DFT results

r2SCAN+rVV10 with HSE06 band edges gives I4mm BaSrTi$_2$O$_6$(110) [perovskite (100)] with a Pbca ZnSb(100) overlayer a VBO (ZnSb − BaSrTi$_2$O$_6$) of 2.04 eV.

r2SCAN+rVV10 predicts that a Bi(0001)/SrMoO$_3$(110) stack has a work of separation (WoS) of 0.66 J/m2, a work of adhesion (capped at twice the metal surface energy) of 0.62 J/m2 and an equilibrium interfacial distance d$_0$ of 2.06 Å.

r2SCAN predicts that amorphous Al$_2$O$_3$ covered by AlHf (remark: a learned potential made the glass; this method failed a lab check: effective work function on HfO₂) has a metal gate effective work function of 3.749 eV.

r2SCAN gives amorphous Hf0.7Ta0.3O2.15 on GaN (remark: a learned potential made the glass) a gate insulator density ρ$_{ins}$ of 8.324 g/cm3 and an ε$_∞$ of the gate dielectric of 4.123.

r2SCAN with hybrid band edges predicts that an amorphous Be$_{0.9}$P$_{0.1}$O$_{1.15}$/4H-SiC stack (remark: a learned potential made the glass) has a hole tunneling barrier of 2.777 eV.

a dielectric-dependent hybrid + SOC predicts that the junction between β-Al$_{0.5}$In$_{0.5}$GaO$_3$ and β-Ga$_2$O$_3$ on a (001) β-Ga$_2$O$_3$ substrate has a CBO (β-Ga$_2$O$_3$ − β-Al$_{0.5}$In$_{0.5}$GaO$_3$) of 0.059 eV, a calculated bandgap of β-Al$_{0.5}$In$_{0.5}$GaO$_3$ of 4.815 eV and a calculated bandgap of β-Ga$_2$O$_3$ of 5.041 eV.

r2SCAN+rVV10 gives a P4/mmm NbIr(110)/P2$_1$/m HfSe$_3$(001) junction (remark: this method failed a lab check: work of separation) a work of interfacial separation of 2.45 J/m2.

r2SCAN+rVV10 predicts that Fd-3m Ge(100) with a Fm-3m MgO(100) overlayer (remark: this method missed its lab check) has a CBO (MgO − Ge) of 4.53 eV. As measured, the interface of Ge with MgO has a conduction band offset of 3.48 eV (MgO's edge is the higher, from measured valence offset and band gaps 7.83 and 0.67 eV, XPS core-level).

r2SCAN predicts that amorphous Al$_2$O$_3$ covered by Hf$_3$Zr (remark: a learned potential made the glass; this method failed a lab check: effective work function on HfO₂) has a metal gate effective work function of 3.600 eV.

r2SCAN+rVV10 predicts that a Pm-3m LuMg(100)/P2$_1$ HfZrO$_4$(001) [ferroelectric hafnia (100)] junction has a shortest interatomic distance across the interface of 2.15 Å and an interface dipole barrier of -0.68 eV.

r2SCAN+rVV10 with HSE06 band edges gives a Sr(111)/LaOCl(001) stack an electron Schottky barrier of 0.53 eV.

r2SCAN+rVV10 with HSE06 band edges gives F-43m CdTe(110) on Pnma MoO3(100) a VBO (CdTe − MoO$_3$) of 3.00 eV and a CBO (CdTe − MoO$_3$) of 1.09 eV.

HSE06 + SOC gives the junction between CdSe$_{0.1875}$Te$_{0.8125}$ and InSb on a (110) InSb substrate (remark: this method failed a lab check: barrier for electrons) a CBO (InSb − CdSe$_{0.1875}$Te$_{0.8125}$) of -0.255 eV.

r2SCAN+rVV10 with HSE06 band edges predicts that P4$_2$/mnm MgF$_2$(101) with a P6$_3$/mmc MoSe$_2$(0001) overlayer has a VBO (MoSe$_2$ − MgF$_2$) of 5.25 eV and a CBO (MoSe$_2$ − MgF$_2$) of -2.98 eV.

r2SCAN+rVV10 predicts that an Im-3m W(110)/Cm ScAl$_3$N$_4$(010) [wurtzite (11-20)] junction (remark: this method failed a lab check: work of separation) has a work of interfacial separation of 2.54 J/m2.

r2SCAN+rVV10 with HSE06 band edges predicts that a Ta(110)/TeO$_2$(100) stack (remark: the interface didn't stay intact) has an electron Schottky barrier of 1.78 eV.

r2SCAN+rVV10 with HSE06 band edges gives P-4m2 HgCdTe$_2$(100) [zincblende (110)] with a F-43m CdTe(110) overlayer, lattice match 4 (remark: this method missed its lab check) a VBO (CdTe − HgCdTe$_2$) of -0.28 eV and a CBO (CdTe − HgCdTe$_2$) of 0.58 eV.

r2SCAN+rVV10 with HSE06 band edges predicts that P-3m1 La$_2$O$_3$(0001) with a P2$_1$2$_1$2$_1$ Rb$_2$S$_5$(001) overlayer has a VBO (Rb$_2$S$_5$ − La$_2$O$_3$) of 0.63 eV and a CBO (Rb$_2$S$_5$ − La$_2$O$_3$) of -1.88 eV.

r2SCAN+rVV10 with HSE06 band edges predicts that P4/nmm AcOCl(001) with a F-43m NbRuSb(100) overlayer has a VBO (NbRuSb − AcOCl) of 3.56 eV and a CBO (NbRuSb − AcOCl) of -1.13 eV.

r2SCAN+rVV10 gives an I4/mmm TiAl$_3$(001)/P-3m1 Mg$_3$Sb$_2$(0001) junction (remark: this method failed a lab check: work of separation) a work of interfacial separation of 1.86 J/m2.

r2SCAN+rVV10 with HSE06 band edges gives a Ru(0001)/TiO2-terminated SrTiO$_3$(001) stack an electron Schottky barrier of 0.35 eV.

r2SCAN with HSE06 band edges gives the Ni$_2$Si/InP(001) metal-semiconductor junction (remark: this method failed a lab check: a barrier's change between two contacts on one III–V crystal; this method failed a lab check: a barrier's change between two nitrides or other such compounds on Si or Ge) an electron Schottky barrier of 0.44 eV and a hole Schottky barrier of 0.90 eV.

r2SCAN+rVV10 with HSE06 band edges gives R-3m SrZrN$_2$(10-14) with a P-42$_1$m BaS$_3$(001) overlayer a VBO (BaS$_3$ − SrZrN$_2$) of -1.15 eV and a CBO (BaS$_3$ − SrZrN$_2$) of 0.16 eV.

r2SCAN+rVV10 with HSE06 band edges predicts that C2/c LuNbO$_4$(22-1) with a Fm-3m HfO$_2$(111) overlayer has a VBO (HfO$_2$ − LuNbO$_4$) of 0.55 eV and a CBO (HfO$_2$ − LuNbO$_4$) of 0.78 eV.